First-principles data

Q: What does r2SCAN+rVV10 give for the etch step (*Si)2(*SiCl)Si• + CH2F2(g) → (*Si)2(*SiCl)SiF + CH2F(g) (the dangling bond taking F from CH2F2) on Cl-terminated Si(100)-(2×1) (one Cl per dimer atom) (1.18 nm² supercell)?
A: The newly formed Si–F bond distance in the product state is 1.60 Å.